{"compound": "amorphous Si95B5 oxynitride with 20% N", "method": "r2SCAN+rVV10", "remark": "a learned potential made the glass; the cells have voids", "mean Born effective charge (BEC) on boron atoms [e]": 2.02, "mean Born effective charge (BEC) on nitrogen atoms [e]": -1.93, "mean Born effective charge (BEC) on oxygen atoms [e]": -1.67, "mean Born effective charge (BEC) on silicon atoms [e]": 3.14}
{"compound": "amorphous Si37Te40Se23", "method": "r2SCAN+rVV10", "remark": "a learned potential made the glass", "mean Born effective charge (BEC) on selenium atoms [e]": -1.36, "mean Born effective charge (BEC) on silicon atoms [e]": 1.73, "mean Born effective charge (BEC) on tellurium atoms [e]": -0.81}
{"compound": "amorphous Ge26Si7Te67", "method": "r2SCAN+rVV10", "remark": "a learned potential made the glass", "mean Born effective charge (BEC) on germanium atoms [e]": 1.98, "mean Born effective charge (BEC) on silicon atoms [e]": 2.02, "mean Born effective charge (BEC) on tellurium atoms [e]": -0.98}
{"compound": "amorphous 69.3ZnO·22.2In2O3·8.5Al2O3", "method": "r2SCAN+rVV10", "remark": "a learned potential made the glass", "mean Born effective charge (BEC) on aluminum atoms [e]": 2.70, "mean Born effective charge (BEC) on indium atoms [e]": 3.18, "mean Born effective charge (BEC) on oxygen atoms [e]": -2.06, "mean Born effective charge (BEC) on zinc atoms [e]": 2.09}
{"compound": "amorphous Hf59Al36Zr5 oxide", "method": "r2SCAN+rVV10", "remark": "a learned potential made the glass", "mean Born effective charge (BEC) on aluminum atoms [e]": 3.03, "mean Born effective charge (BEC) on hafnium atoms [e]": 4.81, "mean Born effective charge (BEC) on oxygen atoms [e]": -2.28, "mean Born effective charge (BEC) on zirconium atoms [e]": 4.84}
{"compound": "amorphous 59.9HfO2·27.1SiO2·13Al2O3", "method": "r2SCAN+rVV10", "remark": "a learned potential made the glass", "mean Born effective charge (BEC) on aluminum atoms [e]": 2.94, "mean Born effective charge (BEC) on hafnium atoms [e]": 4.70, "mean Born effective charge (BEC) on oxygen atoms [e]": -2.11, "mean Born effective charge (BEC) on silicon atoms [e]": 3.44}
{"compound": "amorphous Ge10As40Te50", "method": "r2SCAN+rVV10", "remark": "a learned potential made the glass", "mean Born effective charge (BEC) on arsenic atoms [e]": 0.55, "mean Born effective charge (BEC) on germanium atoms [e]": 1.94, "mean Born effective charge (BEC) on tellurium atoms [e]": -0.82}
{"compound": "amorphous Hf0.91Zr0.09O0.878N0.748", "method": "r2SCAN+rVV10", "remark": "a learned potential made the glass", "mean Born effective charge (BEC) on hafnium atoms [e]": 4.90, "mean Born effective charge (BEC) on nitrogen atoms [e]": -3.34, "mean Born effective charge (BEC) on oxygen atoms [e]": -2.74, "mean Born effective charge (BEC) on zirconium atoms [e]": 4.97}
{"compound": "amorphous 68.2ZrO2·17.6La2O3·14.1SiO2", "method": "r2SCAN+rVV10", "remark": "a learned potential made the glass", "mean Born effective charge (BEC) on lanthanum atoms [e]": 4.25, "mean Born effective charge (BEC) on oxygen atoms [e]": -2.48, "mean Born effective charge (BEC) on silicon atoms [e]": 3.46, "mean Born effective charge (BEC) on zirconium atoms [e]": 5.02}
{"compound": "amorphous As33Se28S39", "method": "r2SCAN+rVV10", "remark": "a learned potential made the glass", "mean Born effective charge (BEC) on arsenic atoms [e]": 1.75, "mean Born effective charge (BEC) on sulfur atoms [e]": -0.99, "mean Born effective charge (BEC) on selenium atoms [e]": -0.72}
{"compound": "amorphous 70.1ZnO·9.6In2O3·16.9GeO2·3.4Ga2O3", "method": "r2SCAN+rVV10", "remark": "a learned potential made the glass", "mean Born effective charge (BEC) on gallium atoms [e]": 2.86, "mean Born effective charge (BEC) on germanium atoms [e]": 3.33, "mean Born effective charge (BEC) on indium atoms [e]": 3.20, "mean Born effective charge (BEC) on oxygen atoms [e]": -2.02, "mean Born effective charge (BEC) on zinc atoms [e]": 2.13}
{"compound": "amorphous Y93Hf7 oxide", "method": "r2SCAN+rVV10", "remark": "a learned potential made the glass", "mean Born effective charge (BEC) on hafnium atoms [e]": 4.80, "mean Born effective charge (BEC) on oxygen atoms [e]": -2.46, "mean Born effective charge (BEC) on yttrium atoms [e]": 3.70}
{"compound": "amorphous 65.4SiO2·15.1B2O3·10.7P2O5·8.8ZnO", "method": "r2SCAN+rVV10", "remark": "a learned potential made the glass", "mean Born effective charge (BEC) on boron atoms [e]": 2.29, "mean Born effective charge (BEC) on oxygen atoms [e]": -1.57, "mean Born effective charge (BEC) on phosphorus atoms [e]": 3.45, "mean Born effective charge (BEC) on silicon atoms [e]": 3.28, "mean Born effective charge (BEC) on zinc atoms [e]": 1.96}
{"compound": "amorphous C45N23Si17H15 at 3.127 g/cm³", "method": "r2SCAN+rVV10", "remark": "a learned potential made the glass; the glass is under strong stress; the alloy has partly unmixed", "mean Born effective charge (BEC) on carbon atoms [e]": -0.07, "mean Born effective charge (BEC) on hydrogen atoms [e]": 0.10, "mean Born effective charge (BEC) on nitrogen atoms [e]": -2.54, "mean Born effective charge (BEC) on silicon atoms [e]": 3.48}
{"compound": "amorphous Si55H45 (mass density 1.650 g cm⁻³)", "method": "r2SCAN+rVV10", "remark": "a learned potential made the glass", "mean Born effective charge (BEC) on hydrogen atoms [e]": -0.50, "mean Born effective charge (BEC) on silicon atoms [e]": 0.41}
{"compound": "amorphous Zr0.85La0.15O1.172N0.502", "method": "r2SCAN+rVV10", "remark": "a learned potential made the glass", "mean Born effective charge (BEC) on lanthanum atoms [e]": 4.38, "mean Born effective charge (BEC) on nitrogen atoms [e]": -3.35, "mean Born effective charge (BEC) on oxygen atoms [e]": -2.73, "mean Born effective charge (BEC) on zirconium atoms [e]": 4.97}